First-principles data

Within TASK, V_O + H near the interface of m-HfO2(001) on amorphous SiO2 (0.7 Å from interface 1, on the monoclinic HfO2 side) (remark: one site in one model; shallow levels aren't counted; the passivant doesn't stay bonded at the defect; includes a wider rearrangement of the stack; its rebonding leaves an atom further out short of a bond; its depth differs with its charge) is found to have a stable charge with the Fermi level at the VBM of monoclinic HfO2 of 3 e and a stable charge with the Fermi level at the CBM of monoclinic HfO2 of -1 e.